Computed values

trigonal MgGe₂TeSe₂ (space group #164) by r2SCAN+rVV10 -> cell volume per atom 23.1 Å³/atom
Y2NiAl8 (space group P4/mmm) by DFT (r2SCAN) -> calculated band gap Eg 0.00 eV
Na2Zn7Sn2As8 (space group P42/nmc) by r2SCAN+rVV10 -> cell volume per atom 22.0 Å³/atom
hexagonal Sr₃Lu(BO₃)₃ (space group #186) by hybrid DFT (HSE06) -> calculated minimum direct energy gap 5.44 eV, ρ_calc 5.01 g/cc, energy above the convex hull of competing phases 26 meV per atom
tetragonal Ti₃WGe₄Sb₄ (space group #129) by DFT (r2SCAN) -> shear modulus G 89 GPa, E 213 GPa
orthorhombic RbTaNb₂O₈ (space group #65) by hybrid DFT (HSE06) -> calculated band gap Eg 2.95 eV
orthorhombic CaGd₃Tb₄N₈ (space group #65) by DFT (r2SCAN) -> bulk elastic modulus 156 GPa
tetragonal Ba₃MnO₅(101) surface (space group #140) by DFT (r2SCAN) -> adsorption energy of intact H₂ (r²SCAN) -0.15 eV
hexagonal NbMoS₃ (space group #182) by DFT (r2SCAN) -> total magnetic moment per atom 0.00 μB per atom
rhombohedral W₂O₇ (space group #146) by DFT (r2SCAN) (remark: the magnetic order is undecided) -> maximum local moment m_max 0.57 μB, Js 0.09 T, energy change from FM to the most stable non-FM ordering 0.0 meV per magnetic atom
orthorhombic Nd₈SiO₄(AsO₄)₇ (space group #23) by DFT (r2SCAN) -> ρ_calc 5.38 g/cc, energy above the convex hull of competing phases 31 meV per atom
orthorhombic BaLaPt₂Si₆ (space group #38) by DFT (r2SCAN) -> surface energy for the energetically favored orientation and termination 0.67 J m-2
zircon-type TaBO₄ by hybrid DFT (HSE06) -> calculated minimum direct energy gap 5.29 eV, calculated Eg^SOC 5.25 eV
hexagonal PaPt₃(10-13) surface (space group #194) by DFT (r2SCAN) -> surface energy σ 1.68 J m-2
CdSnSbP (space group Cc) by r2SCAN+rVV10 -> cell volume per atom 29.4 Å³/atom
monoclinic PdGaGeIrTe₂ (space group #14) by r2SCAN+rVV10 -> ρ_calc 9.44 g/cc, energy above the convex hull of competing phases 38 meV per atom, energy of cohesion 4.44 eV per atom
monoclinic Mg₂ZnO₃ (space group #12) by r2SCAN+rVV10 -> cell volume per atom 9.4 Å³/atom
Nd32RhBi15Sb16 (space group Pm-3m) by DFT (r2SCAN) -> bulk elastic modulus 58 GPa
monoclinic CaNdGa₃O₇ (space group #4) by hybrid DFT (HSE06) -> cell volume per atom 13.7 Å³/atom
trigonal RbZr₂NiIr₃PdAl₂As₂ (space group #156) by DFT (r2SCAN) -> cell volume per atom 18.6 Å³/atom
rhombohedral Bi₆VO₁₂(11-20) surface (space group #148) by DFT (r2SCAN) (remark: perhaps lowered by a distortion) -> surface energy σ 0.15 J m-2
ZnBeSe2 (space group Pm), (210) surface by DFT (r2SCAN) -> surface energy σ 0.39 J m-2
tetragonal CsIr₂B₂ (space group #139) by r2SCAN+rVV10 -> cell volume per atom 18.2 Å³/atom
orthorhombic YPdSb (space group #62) by r2SCAN+rVV10 -> E_f -1.17 eV per atom
cubic SrZn₄Te₅ (space group #198) by r2SCAN+rVV10 -> shear modulus G 21 GPa, E 54 GPa
orthorhombic Li₂Ni₃₁O₃₂ (space group #65) by r2SCAN+U -> calculated band gap Eg 3.16 eV
BaAc9Ge2Se8 (space group P4/nmm) by DFT (r2SCAN) -> surface energy for the energetically favored orientation and termination 0.33 J m-2, work function ϕ of the energetically favoured termination of the easiest-to-form crystal face 1.54 eV
rhombohedral RbTl₃Cl₂F₂ (space group #166) by DD-RSH-CAM with spin-orbit coupling -> calculated band gap Eg 3.97 eV
tetragonal CaPt₂Al₂(105) surface (space group #139) by DFT (r2SCAN) -> surface energy σ 1.29 J m-2
NaLiCa2Lu2Si2O8F4 (space group P21) by hybrid DFT (HSE06) -> calculated band gap Eg 6.69 eV
Sr4U2O9 (space group P21/c) by r2SCAN+U (remark: the magnetic order is undecided) -> maximum local moment m_max 0.93 μB, Js 0.05 T, energy change from FM to the most stable non-FM ordering -3 meV per magnetic atom
ScTi6N9 (space group R-3) by DFT (r2SCAN) -> cell volume per atom 11.1 Å³/atom